{"formula": "RhAs2O6", "sg": "C2/m", "xc": "DFT (r2SCAN)", "total magnetic moment per atom [Bohr magnetons per atom]": 0.0}
{"formula": "tetragonal BiPb2Ba", "sg": "I4/mmm", "xc": "DFT (r2SCAN)", "density ρ [g/cm^3]": 8.95, "E_hull (compound itself excluded from the hull) [meV/atom]": 32, "cohesive energy [eV atom⁻¹]": 3.01, "Fermi-level density of states [per eV per atom]": 0.40}